HISS run on O vacancy near the interface of orthorhombic HfO2(100) on amorphous SiO2, 0.7 Å into orthorhombic HfO2 from interface 1, site bonded to 2 Hf (remark: one site in one model; shallow levels aren't counted; a lower state of another sort isn't counted) finished: stable charge with the Fermi level at the VBM of orthorhombic HfO2 = 2 e, stable charge with the Fermi level at the CBM of orthorhombic HfO2 = 0.00 e